SrPtAuSb2 (P2_1/m) | DFT (r2SCAN) | plasma energy ħω_p: 3.78 eV | rms Fermi velocity ⟨v_F²⟩^(1/2): 6.87 ×10⁵ m/s | λ × ρ_0: 25.0 ×10⁻¹⁶ Ω m² | min. plasma freq.: 2.78 eV | maximum plasma frequency: 4.49 eV | ρ_0λ along the best axis: 18.4 ×10⁻¹⁶ Ω m²
AuSbAs (P2_13) | DFT (r2SCAN) | plasma energy ħω_p: 4.58 eV | rms Fermi velocity ⟨v_F²⟩^(1/2): 6.45 ×10⁵ m/s | λ × ρ_0: 16.5 ×10⁻¹⁶ Ω m²
Ca2Ni4GaP3 (P-4m2) | DFT (r2SCAN) | plasma energy ħω_p: 4.53 eV | rms Fermi velocity ⟨v_F²⟩^(1/2): 4.45 ×10⁵ m/s | λ × ρ_0: 11.3 ×10⁻¹⁶ Ω m² | min. plasma freq.: 4.00 eV | maximum plasma frequency: 4.77 eV | ρ_0λ along the best axis: 10.0 ×10⁻¹⁶ Ω m²
BaBi2 (C2/m) | r2SCAN+rVV10 | plasma energy ħω_p: 3.30 eV | rms Fermi velocity ⟨v_F²⟩^(1/2): 5.76 ×10⁵ m/s | λ × ρ_0: 29.3 ×10⁻¹⁶ Ω m² | min. plasma freq.: 1.47 eV | maximum plasma frequency: 4.01 eV | ρ_0λ along the best axis: 21.1 ×10⁻¹⁶ Ω m²
Na3Pd3Cd2 (P-62m) | DFT (r2SCAN) | plasma energy ħω_p: 5.12 eV | rms Fermi velocity ⟨v_F²⟩^(1/2): 8.93 ×10⁵ m/s | λ × ρ_0: 17.1 ×10⁻¹⁶ Ω m² | min. plasma freq.: 4.17 eV | maximum plasma frequency: 6.62 eV | ρ_0λ along the best axis: 10.4 ×10⁻¹⁶ Ω m²
Y2Pd5Zn2In (P4/mbm) | DFT (r2SCAN) | plasma energy ħω_p: 3.79 eV | rms Fermi velocity ⟨v_F²⟩^(1/2): 4.71 ×10⁵ m/s | λ × ρ_0: 17.4 ×10⁻¹⁶ Ω m² | min. plasma freq.: 2.99 eV | maximum plasma frequency: 5.02 eV | ρ_0λ along the best axis: 9.79 ×10⁻¹⁶ Ω m²
W2Ru3Ga (P4/mmm) | DFT (r2SCAN) | plasma energy ħω_p: 6.44 eV | rms Fermi velocity ⟨v_F²⟩^(1/2): 5.58 ×10⁵ m/s | λ × ρ_0: 7.09 ×10⁻¹⁶ Ω m² | min. plasma freq.: 4.55 eV | maximum plasma frequency: 7.20 eV | ρ_0λ along the best axis: 5.70 ×10⁻¹⁶ Ω m²
Ba6Pt2Au (P-31m) | r2SCAN+rVV10 | plasma energy ħω_p: 2.66 eV | rms Fermi velocity ⟨v_F²⟩^(1/2): 4.36 ×10⁵ m/s | λ × ρ_0: 32.1 ×10⁻¹⁶ Ω m² | min. plasma freq.: 2.53 eV | maximum plasma frequency: 2.91 eV | ρ_0λ along the best axis: 25.9 ×10⁻¹⁶ Ω m²
Ta2GaSb3 (P-4m2) | DFT (r2SCAN) | plasma energy ħω_p: 2.01 eV | rms Fermi velocity ⟨v_F²⟩^(1/2): 3.20 ×10⁵ m/s | λ × ρ_0: 44.2 ×10⁻¹⁶ Ω m² | min. plasma freq.: 1.75 eV | maximum plasma frequency: 2.13 eV | ρ_0λ along the best axis: 37.8 ×10⁻¹⁶ Ω m²
Y5PdIn4 (P4/mmm) | DFT (r2SCAN) | plasma energy ħω_p: 3.59 eV | rms Fermi velocity ⟨v_F²⟩^(1/2): 4.85 ×10⁵ m/s | λ × ρ_0: 20.2 ×10⁻¹⁶ Ω m² | min. plasma freq.: 2.72 eV | maximum plasma frequency: 3.95 eV | ρ_0λ along the best axis: 16.9 ×10⁻¹⁶ Ω m²
Er3Ru2Ge3 (Cmcm) | DFT (r2SCAN) | plasma energy ħω_p: 2.21 eV | rms Fermi velocity ⟨v_F²⟩^(1/2): 3.13 ×10⁵ m/s | λ × ρ_0: 33.5 ×10⁻¹⁶ Ω m² | min. plasma freq.: 1.75 eV | maximum plasma frequency: 2.84 eV | ρ_0λ along the best axis: 21.8 ×10⁻¹⁶ Ω m²
BaCuZnGe2 (I-4m2) | DFT (r2SCAN) | plasma energy ħω_p: 4.49 eV | rms Fermi velocity ⟨v_F²⟩^(1/2): 7.16 ×10⁵ m/s | λ × ρ_0: 18.1 ×10⁻¹⁶ Ω m² | min. plasma freq.: 3.98 eV | maximum plasma frequency: 4.73 eV | ρ_0λ along the best axis: 16.9 ×10⁻¹⁶ Ω m²
La3Ga4Al2 (C2/m) | DFT (r2SCAN) | plasma energy ħω_p: 3.35 eV | rms Fermi velocity ⟨v_F²⟩^(1/2): 4.71 ×10⁵ m/s | λ × ρ_0: 21.5 ×10⁻¹⁶ Ω m² | min. plasma freq.: 2.81 eV | maximum plasma frequency: 3.60 eV | ρ_0λ along the best axis: 18.9 ×10⁻¹⁶ Ω m²
Ni3P-type Ta3Ge | DFT (r2SCAN) | plasma energy ħω_p: 1.65 eV | rms Fermi velocity ⟨v_F²⟩^(1/2): 1.76 ×10⁵ m/s | λ × ρ_0: 34.4 ×10⁻¹⁶ Ω m² | min. plasma freq.: 1.41 eV | maximum plasma frequency: 1.76 eV | ρ_0λ along the best axis: 31.5 ×10⁻¹⁶ Ω m²
Sr4Au3Al (Pmm2) | DFT (r2SCAN) | plasma energy ħω_p: 3.22 eV | rms Fermi velocity ⟨v_F²⟩^(1/2): 4.07 ×10⁵ m/s | λ × ρ_0: 21.6 ×10⁻¹⁶ Ω m² | min. plasma freq.: 2.30 eV | maximum plasma frequency: 3.85 eV | ρ_0λ along the best axis: 16.2 ×10⁻¹⁶ Ω m²
Ca2MgAu3 (P-3m1) | DFT (r2SCAN) | plasma energy ħω_p: 4.84 eV | rms Fermi velocity ⟨v_F²⟩^(1/2): 6.13 ×10⁵ m/s | λ × ρ_0: 14.6 ×10⁻¹⁶ Ω m² | min. plasma freq.: 4.82 eV | maximum plasma frequency: 4.88 eV | ρ_0λ along the best axis: 14.1 ×10⁻¹⁶ Ω m²
In7Ga2 (P-31m) | DFT (r2SCAN) | plasma energy ħω_p: 8.55 eV | rms Fermi velocity ⟨v_F²⟩^(1/2): 13.7 ×10⁵ m/s | λ × ρ_0: 9.58 ×10⁻¹⁶ Ω m² | min. plasma freq.: 8.51 eV | maximum plasma frequency: 8.63 eV | ρ_0λ along the best axis: 9.56 ×10⁻¹⁶ Ω m²
ScZr2Ru (Immm) | DFT (r2SCAN) | plasma energy ħω_p: 4.08 eV | rms Fermi velocity ⟨v_F²⟩^(1/2): 4.63 ×10⁵ m/s | λ × ρ_0: 14.3 ×10⁻¹⁶ Ω m² | min. plasma freq.: 3.81 eV | maximum plasma frequency: 4.53 eV | ρ_0λ along the best axis: 11.6 ×10⁻¹⁶ Ω m²
RhAu4 (I4/m) | DFT (r2SCAN) | plasma energy ħω_p: 4.29 eV | rms Fermi velocity ⟨v_F²⟩^(1/2): 5.34 ×10⁵ m/s | λ × ρ_0: 15.5 ×10⁻¹⁶ Ω m² | min. plasma freq.: 4.03 eV | maximum plasma frequency: 4.41 eV | ρ_0λ along the best axis: 14.9 ×10⁻¹⁶ Ω m²
RhIr5B4 (C2/m) | DFT (r2SCAN) | plasma energy ħω_p: 6.24 eV | rms Fermi velocity ⟨v_F²⟩^(1/2): 7.21 ×10⁵ m/s | λ × ρ_0: 9.68 ×10⁻¹⁶ Ω m² | min. plasma freq.: 5.37 eV | maximum plasma frequency: 7.13 eV | ρ_0λ along the best axis: 6.78 ×10⁻¹⁶ Ω m²
BaCu2RhF8 (C2/m) | r2SCAN+U | plasma energy ħω_p: 0.70 eV | rms Fermi velocity ⟨v_F²⟩^(1/2): 0.68 ×10⁵ m/s | λ × ρ_0: 77.3 ×10⁻¹⁶ Ω m² | min. plasma freq.: 0.24 eV | maximum plasma frequency: 0.97 eV | ρ_0λ along the best axis: 44.5 ×10⁻¹⁶ Ω m²
LaCeMg2Hg4 (R-3m) | DFT (r2SCAN) | plasma energy ħω_p: 4.69 eV | rms Fermi velocity ⟨v_F²⟩^(1/2): 6.85 ×10⁵ m/s | λ × ρ_0: 15.8 ×10⁻¹⁶ Ω m² | min. plasma freq.: 4.67 eV | maximum plasma frequency: 4.69 eV | ρ_0λ along the best axis: 15.8 ×10⁻¹⁶ Ω m²
Ta2NbSb (P4_2/mmc) | DFT (r2SCAN) | plasma energy ħω_p: 2.46 eV | rms Fermi velocity ⟨v_F²⟩^(1/2): 3.78 ×10⁵ m/s | λ × ρ_0: 32.1 ×10⁻¹⁶ Ω m² | min. plasma freq.: 2.45 eV | maximum plasma frequency: 2.47 eV | ρ_0λ along the best axis: 31.1 ×10⁻¹⁶ Ω m²
GdCI (C2/m) | r2SCAN+rVV10 | plasma energy ħω_p: 1.92 eV | rms Fermi velocity ⟨v_F²⟩^(1/2): 4.30 ×10⁵ m/s | λ × ρ_0: 62.5 ×10⁻¹⁶ Ω m² | min. plasma freq.: 0.24 eV | maximum plasma frequency: 2.70 eV | ρ_0λ along the best axis: 34.1 ×10⁻¹⁶ Ω m²